Simulation summary

- Sc3ZnC (space group P63/m): r2SCAN computed electronic band gap 0.00 eV
- NiPdGe (space group P4/nmm, #129), -1.5% (110) biaxial strain: HSE06 N(E) within ~0.2 eV of E_F 0.129 states/eV per atom, strain-induced change in total energy 6.612 meV atom⁻¹, mean biaxial stress (tension positive) -5.447 GPa